PET-OMat-S (machine-learned potential) run on WVTa4 in Pmmm finished: formation energy per atom = -0.01 eV atom⁻¹